Computed values

Calculations on the (110) surface of FeGeO3 clinopyroxene (C2/c) (13.0 Å film) with HSE06 (remark: doubtful) yield a conduction band minimum below the vacuum level of 4.0 eV.